Calculations on a C substitutional on N (site 2 of 4) in monoclinic Si2GeN4 [P21/m] (1-in-16 replacement) with revPBE+D3(BJ) yield a total spin magnetic moment of the cell of 1 μB and a max. atomic spin moment ms of 0.799 μB.
With PBEsol, we obtain for a Fe substitutional on Ni in rutile nickelous fluoride [P42/mnm] (1-in-8 replacement) (remark: doubtful: the moment doesn't fit the electron count, so bands are partly filled on this k-mesh) a total spin magnetic moment of the cell of 2.145 μB and a max. atomic spin moment ms of 3.695 μB.
With PBEsol, we obtain for a neutral missing Sc atom (site 1 of 2) in rhombohedral YSc2Al2N5 [R3m] (40 atoms per supercell) (remark: doubtful) a total spin magnetic moment of the cell of 0.219 μB and a max. atomic spin moment ms of 0.100 μB.
Calculations on a Si substitutional on Ga in rhombohedral ScGaAl2O6 [R3] (1-in-4 replacement) with PBE (remark: doubtful) yield a total spin magnetic moment of the cell of 0.483 μB and a max. atomic spin moment ms of 0.074 μB.
Calculations on a neutral Cu-on-Co antisite in tetragonal CoCuAl2 [P4/mmm] (32 atoms per supercell) with r2SCAN (remark: doubtful) yield a total spin magnetic moment of the cell of 4.507 μB.
Calculations on substitutional Br in trigonal S (elemental sulfur) [P3121] (+1.5% (0001) epitaxial strain, dopant fraction 1/24) with revPBE yield a total spin magnetic moment of the cell of 1 μB and a max. atomic spin moment ms of 0.238 μB.
With PBEsol, we obtain for a neutral missing Zr atom in polar orthorhombic zirconium(IV) oxide (24 atoms per supercell) a total spin magnetic moment of the cell of 4 μB and a max. atomic spin moment ms of 0.814 μB.
Calculations on a neutral missing Cd atom in spinel cadmium aluminum sulfide (28 atoms per supercell) with rev-vdW-DF2 (remark: doubtful: the moment doesn't fit the electron count, so bands are partly filled on this k-mesh) yield a total spin magnetic moment of the cell of 1.231 μB and a max. atomic spin moment ms of 0.140 μB.
Calculations on a neutral Sn vacancy (site 1 of 2) in SnGeSiN4 [Pm] (28-atom cell) with optB88-vdW (remark: doubtful: the moment doesn't fit the electron count, so bands are partly filled on this k-mesh) yield a total spin magnetic moment of the cell of 2.924 μB and a max. atomic spin moment ms of 0.624 μB.
With PBEsol, we obtain for a Sb substitutional on Zn in tetragonal Zn2SiO4 (zinc orthosilicate) [I-42d] (1-in-8 replacement) (remark: doubtful: the moment doesn't fit the electron count, so bands are partly filled on this k-mesh) a total spin magnetic moment of the cell of 0.778 μB and a max. atomic spin moment ms of 0.101 μB.
With PBE, we obtain for Ta substituting for Mo in WMoO6 [Amm2] (1 in 4) (remark: doubtful) a total spin magnetic moment of the cell of 0.373 μB and a max. atomic spin moment ms of 0.034 μB.
With PBE, we obtain for an Au substitutional on Pb in rock-salt lead monoselenide (1-in-16 replacement) (remark: doubtful) a total spin magnetic moment of the cell of 0.435 μB and a max. atomic spin moment ms of 0.068 μB.
With PBEsol, we obtain for As substituting for O (site 1 of 5) in In2PO5 [P-1] (1 in 20) a total spin magnetic moment of the cell of 1 μB and a max. atomic spin moment ms of 0.294 μB.
Calculations on a neutral missing O atom (site 4 of 4) in monoclinic HfVO4 [P21] (24 atoms per supercell) with r2SCAN yield a total spin magnetic moment of the cell of 6 μB and a max. atomic spin moment ms of 1.431 μB.
With PBE, we obtain for a Cu substitutional on Zn in rhombohedral MgZnSe2 [R-3m] (1-in-7 replacement) a total spin magnetic moment of the cell of 1 μB and a max. atomic spin moment ms of 0.274 μB.
With LDA, we obtain for a C substitutional on N (next to 1 Al and 5 Ga) in orthorhombic Ga3AlN4 [Cmmm] (C doping level: 12.5%) (remark: doubtful: the moment doesn't fit the electron count, so bands are partly filled on this k-mesh) a total spin magnetic moment of the cell of 0.743 μB and a max. atomic spin moment ms of 0.277 μB.
Calculations on Sb substituting for Cd (site 4 of 4) in Cd4HgTe5 [Cm] (1 in 12) with r²SCAN+rVV10 (remark: doubtful: the moment doesn't fit the electron count, so bands are partly filled on this k-mesh) yield a total spin magnetic moment of the cell of 0.778 μB and a max. atomic spin moment ms of 0.209 μB.
With PBEsol, we obtain for a C substitutional on N (site 1 of 6) in trigonal Ga2AlN3 [P3m1] (C doping level: 5.56%) (remark: doubtful: the moment doesn't fit the electron count, so bands are partly filled on this k-mesh) a total spin magnetic moment of the cell of 0.744 μB and a max. atomic spin moment ms of 0.173 μB.
Calculations on a neutral Li self-interstitial in rhombohedral Li8PbO6 (octalithium plumbate) [R-3] (30 atoms per supercell) with vdW-DF-cx (remark: doubtful) yield a total spin magnetic moment of the cell of 0.123 μB and a max. atomic spin moment ms of 0.026 μB.
With HSE06, we obtain for a neutral missing Ti atom in rhombohedral TiAlO3 [R3c] (40 atoms per supercell) a total spin magnetic moment of the cell of 4 μB and a max. atomic spin moment ms of 0.632 μB.
Calculations on a Bi substitutional on Pb in tetragonal Pb2ZrTiO6 (lead zirconate titanate 50/50) [P4mm] (1-in-6 replacement) with PBE (remark: doubtful) yield a total spin magnetic moment of the cell of 0.000 μB and a max. atomic spin moment ms of 0.000 μB.
With PBE, we obtain for N substituting for O (next to 2 Mg and 2 Zn) in MgZn3O4 [Pmm2] (25% N) (remark: doubtful: the moment doesn't fit the electron count, so bands are partly filled on this k-mesh) a total spin magnetic moment of the cell of 0.772 μB and a max. atomic spin moment ms of 0.488 μB.
Calculations on a neutral H interstitial in Hf3SSe5 [P3m1] (36-atom cell) with PBE (remark: doubtful: the moment doesn't fit the electron count, so bands are partly filled on this k-mesh) yield a total spin magnetic moment of the cell of 0.747 μB and a max. atomic spin moment ms of 0.175 μB.
Calculations on a Sn substitutional on In in chalcopyrite AISe (1-in-8 replacement) with PBE (remark: doubtful) yield a total spin magnetic moment of the cell of 0.500 μB and a max. atomic spin moment ms of 0.063 μB.
Calculations on a neutral Mg vacancy in MgZn2S2Se [P3m1] (24-atom cell) with PBE+D4 yield a total spin magnetic moment of the cell of 0.000 μB and a max. atomic spin moment ms of 0.000 μB.
With vdW-DF-cx, we obtain for a neutral C vacancy in rhombohedral graphite (C) [R-3m] (under -0.75% of biaxial strain in the (0001) plane, 32-atom cell) (remark: doubtful: the moment doesn't fit the electron count, so bands are partly filled on this k-mesh) a total spin magnetic moment of the cell of 0.523 μB and a max. atomic spin moment ms of 0.150 μB.
With r2SCAN, we obtain for a neutral Si vacancy (site 4 of 4) in Si [C2/m] (48-atom cell) (remark: doubtful: the moment doesn't fit the electron count, so bands are partly filled on this k-mesh) a total spin magnetic moment of the cell of 1 μB and a max. atomic spin moment ms of 0.210 μB.
With LDA, we obtain for a Cd substitutional on Al (site 1 of 2) in rhombohedral InGaAl2P4 [R3m] (1-in-8 replacement) (remark: doubtful) a total spin magnetic moment of the cell of 0.019 μB and a max. atomic spin moment ms of 0.002 μB.
Calculations on a neutral P self-interstitial in monoclinic InGaP2 [Cm] (36 atoms per supercell) with PBE (remark: doubtful: the moment doesn't fit the electron count, so bands are partly filled on this k-mesh) yield a total spin magnetic moment of the cell of 0.749 μB and a max. atomic spin moment ms of 0.121 μB.
Calculations on a neutral O interstitial in trigonal MgHgSeTe [P3m1] (36 atoms per supercell) with PBEsol (remark: doubtful) yield a total spin magnetic moment of the cell of 0.246 μB and a max. atomic spin moment ms of 0.080 μB.
Calculations on a neutral missing Ga atom in wurtzite gallium mononitride (36 atoms per supercell) with PBE yield a total spin magnetic moment of the cell of 3 μB and a max. atomic spin moment ms of 0.238 μB.
Calculations on a N substitutional on C (next to 4 Si) in tetragonal SiGeC2 [P-4m2] (1-in-16 replacement) with PBEsol (remark: doubtful) yield a total spin magnetic moment of the cell of 0.101 μB and a max. atomic spin moment ms of 0.004 μB.